Calculated properties

With rev-vdW-DF2//r²SCAN+rVV10, we obtain for the reaction C4H10O3P* + H2 → BuPO3H2 + H* at a full inhibitor layer of butylphosphonic acid (bound by BuPO3H2 → PC4H10O3* + ½ H2; 5.9 per nm²) on clean Mo(110) (1.54 nm² cell) (remark: r2SCAN+rVV10 missed its lab check on layers' densities and losses; a higher saddle may lie on the way; a lower path may exist; other bonds change too) a transition-state energy relative to the separated reactants of 1.14 eV and a largest barrier from a minimum on the path itself of 1.43 eV.